Simulation summary

- transition state of the gas-phase silylation Ni(Me-amd)2 + SiH4 → Ni(Me-amd)(SiH3) + HMe-amd, singlet path; HMe-amd: N,N'-dimethylacetamidine, Me-amd: N,N'-dimethylacetamidinate: ωB97X-D3(BJ) Ni-N distance (breaking bond) 1.87 Å, Ni-N Mayer bond order (breaking bond) 0.68, H-Si distance (breaking bond) 1.71 Å, H-Si Mayer bond order (breaking bond) 0.40, Ni-Si distance (forming bond) 2.29 Å, Ni-Si Mayer bond order (forming bond) 0.63